polar orthorhombic HfO2 [No. 29], V_O-Si_Hf pair, lowest-energy configuration for each charge state
functional: r2SCAN
remark: not checked against measurements
lowest principal value of the elastic dipole (positive if it expands the crystal) (charge 0): -5.5 eV
middle principal value of the elastic dipole (positive if it expands the crystal) (charge 0): 2.9 eV
highest principal value of the elastic dipole (positive if it expands the crystal) (charge 0): 4.6 eV

4H-SiC, Cl_i defect, in the lowest-lying minimum on its diffusion path
functional: HSE06
remark: a rival form or path lies close; not checked against measurements
lowest principal value of the elastic dipole (positive if it expands the crystal) (charge -1, Fermi level at the valence band top): 17.4 eV
middle principal value of the elastic dipole (positive if it expands the crystal) (charge -1, Fermi level at the valence band top): 20.2 eV
highest principal value of the elastic dipole (positive if it expands the crystal) (charge -1, Fermi level at the valence band top): 45.6 eV